When Ni2ZrGa (No. 194) is calculated with r2SCAN, the mean Bader basin volume (Ni) is 14.7 Å³, the mean Bader basin volume (Zr) is 13.5 Å³ and the mean Bader basin volume (Ga) is 14.7 Å³.
When KNiAsO4 (No. 148) is calculated with r2SCAN+U, the mean Bader basin volume (K) is 20.1 Å³, the mean Bader basin volume (Ni) is 8.5 Å³, the mean Bader basin volume (As) is 7.7 Å³ and the mean Bader basin volume (O) is 14.8 Å³.
We ran r2SCAN on MgPd9Sb2 (No. 123) and found that its mean Bader basin volume (Mg) is 5.5 Å³, its mean Bader basin volume (Pd) is 16.8 Å³ and its mean Bader basin volume (Sb) is 16.9 Å³.
When RaGaAlO4 (No. 150) is calculated with r2SCAN, the mean Bader basin volume (Ra) is 29.3 Å³, the mean Bader basin volume (Ga) is 8.9 Å³, the mean Bader basin volume (Al) is 3.5 Å³ and the mean Bader basin volume (O) is 17.2 Å³.
When Sc6SiAs2Te3 (C2/m) is calculated with r2SCAN, the mean Bader basin volume (Sc) is 11.8 Å³, the mean Bader basin volume (Si) is 31.6 Å³, the mean Bader basin volume (As) is 31.3 Å³ and the mean Bader basin volume (Te) is 36.9 Å³.
We ran r2SCAN+U+rVV10 on LiV2F10·2H2O (No. 1) and found that its mean Bader basin volume (Li) is 3.0 Å³, its mean Bader basin volume (V) is 6.2 Å³, its mean Bader basin volume (O) is 15.1 Å³, its mean Bader basin volume (H) is 1.5 Å³ and its mean Bader basin volume (F) is 14.5 Å³.
We ran r2SCAN on Y4MgZn2Al (No. 166) and found that its mean Bader basin volume (Y) is 18.9 Å³, its mean Bader basin volume (Mg) is 19.2 Å³, its mean Bader basin volume (Zn) is 32.1 Å³ and its mean Bader basin volume (Al) is 33.7 Å³.
When Ba3AlSe4Cl (Pnma) is calculated with r2SCAN+rVV10, the mean Bader basin volume (Ba) is 27.6 Å³, the mean Bader basin volume (Al) is 5.5 Å³, the mean Bader basin volume (Se) is 37.8 Å³ and the mean Bader basin volume (Cl) is 33.7 Å³.
When Ni2MnGe (P4/mmm) is calculated with r2SCAN, the mean Bader basin volume (Ni) is 11.9 Å³, the mean Bader basin volume (Mn) is 10.3 Å³ and the mean Bader basin volume (Ge) is 14.2 Å³.
When CsYbBr3 (Pm-3m) is calculated with r2SCAN+rVV10, the mean Bader basin volume (Cs) is 41.5 Å³, the mean Bader basin volume (Yb) is 16.3 Å³ and the mean Bader basin volume (Br) is 40.8 Å³.
When Y2RhAgGa4 (No. 38) is calculated with r2SCAN, the mean Bader basin volume (Y) is 15.5 Å³, the mean Bader basin volume (Rh) is 22.3 Å³, the mean Bader basin volume (Ag) is 21.3 Å³ and the mean Bader basin volume (Ga) is 18.5 Å³.
We ran r2SCAN on CaNi4Si6 (No. 121) and found that its mean Bader basin volume (Ca) is 12.0 Å³, its mean Bader basin volume (Ni) is 13.0 Å³ and its mean Bader basin volume (Si) is 15.0 Å³.
When LaAuSi (P-6m2) is calculated with r2SCAN, the mean Bader basin volume (La) is 22.1 Å³, the mean Bader basin volume (Au) is 27.3 Å³ and the mean Bader basin volume (Si) is 20.9 Å³.
We ran r2SCAN on SrPd2Si (No. 59) and found that its mean Bader basin volume (Sr) is 20.1 Å³, its mean Bader basin volume (Pd) is 23.1 Å³ and its mean Bader basin volume (Si) is 18.7 Å³.
We ran r2SCAN+rVV10 on AgPaCl6 (No. 12) and found that its mean Bader basin volume (Ag) is 18.8 Å³, its mean Bader basin volume (Pa) is 17.6 Å³ and its mean Bader basin volume (Cl) is 30.3 Å³.
We ran r2SCAN on Ca2Ni3Si5 (No. 72) and found that its mean Bader basin volume (Ca) is 12.2 Å³, its mean Bader basin volume (Ni) is 15.1 Å³ and its mean Bader basin volume (Si) is 16.3 Å³.
We ran r2SCAN on Sc6MoO12 (No. 148) and found that its mean Bader basin volume (Sc) is 8.5 Å³, its mean Bader basin volume (Mo) is 8.4 Å³ and its mean Bader basin volume (O) is 13.0 Å³.
When Hf3Ti2Sn (No. 65) is calculated with r2SCAN, the mean Bader basin volume (Hf) is 21.1 Å³, the mean Bader basin volume (Ti) is 15.4 Å³ and the mean Bader basin volume (Sn) is 28.9 Å³.
When Sc4O4S3 (Amm2) is calculated with r2SCAN, the mean Bader basin volume (Sc) is 9.1 Å³, the mean Bader basin volume (O) is 12.3 Å³ and the mean Bader basin volume (S) is 23.3 Å³.
When ZnNbO3F (No. 12) is calculated with r2SCAN, the mean Bader basin volume (Zn) is 9.7 Å³, the mean Bader basin volume (Nb) is 9.7 Å³, the mean Bader basin volume (O) is 15.5 Å³ and the mean Bader basin volume (F) is 13.0 Å³.
When Ge7F16 (No. 9) is calculated with r2SCAN+rVV10, the mean Bader basin volume (Ge) is 15.7 Å³ and the mean Bader basin volume (F) is 13.8 Å³.
We ran r2SCAN+rVV10 on C5H4ClIN4O (No. 14) and found that its mean Bader basin volume (C) is 7.3 Å³, its mean Bader basin volume (H) is 3.1 Å³, its mean Bader basin volume (O) is 19.6 Å³, its mean Bader basin volume (N) is 14.7 Å³, its mean Bader basin volume (I) is 41.2 Å³ and its mean Bader basin volume (Cl) is 26.9 Å³.
We ran r2SCAN on YPt2Zn2 (P21/m) and found that its mean Bader basin volume (Y) is 14.7 Å³, its mean Bader basin volume (Pt) is 24.4 Å³ and its mean Bader basin volume (Zn) is 14.3 Å³.
When PbSnS2 (No. 26) is calculated with r2SCAN+rVV10, the mean Bader basin volume (Pb) is 24.0 Å³, the mean Bader basin volume (Sn) is 23.1 Å³ and the mean Bader basin volume (S) is 26.9 Å³.